Computed values

Crystal & Symmetry & System & Theory & Mean nearest-neighbor separation [Å] & Minimum distance from N to its nearest neighbors [Å] & Longest N–X distance (X = first-shell neighbor) [Å] \\
\hline
α-Si3N4 & P31c & -3% biaxial strain in the (0001) plane, other dimensions held & GGA-PBE & 1.710 & 1.702 & 1.733 \\